At the r2SCAN level, Ti2HgBr4 (010) in C2/m, #12 (film 5.2 angstroms in thickness) shows an ionization energy of 4.25 eV. According to r2SCAN, ScNb2O6 (001) in P21/c, #14 (film 11.3 angstroms in thickness) has an ionization energy of 5.04 eV. According to optB86b-vdW, Sb4S3SeTe2 in Cm, #8 has a theoretical max. energy gap near E_F of 0.236 eV and a theoretical gap between the highest occupied and lowest unoccupied levels of 0.236 eV. According to r2SCAN, ZrTaNbN in P4mm, #99 has a DOS near E_F (about ±0.4 eV) of 0.662 states/eV per atom.